Simulation summary

r²SCAN run on Ag3HgBr2F6 (space group C2/m, No. 12) finished: V/N = 19.3 Å³ per atom
r²SCAN+U run on LiCuMn2O6 (space group Cm, No. 8) finished: V/N = 12.1 Å³ per atom
r²SCAN run on Sc3Ir2Si4 (space group Pnma, No. 62) finished: V/N = 16.3 Å³ per atom
r²SCAN run on La2Au4Ga3Al (space group P-4m2) finished: V/N = 20.8 Å³ per atom
r²SCAN run on CaLa8Rh4 (space group C2/m, No. 12) finished: V/N = 34.3 Å³ per atom
r²SCAN run on NiRh5Ga4 (space group P4/mmm) finished: V/N = 13.3 Å³ per atom
r²SCAN run on LiCeCuS3 (space group P21/m, No. 11) finished: V/N = 19.1 Å³ per atom
r²SCAN+rVV10 run on Tc2O3Cl4 (space group C2/m, No. 12) finished: V/N = 20.2 Å³ per atom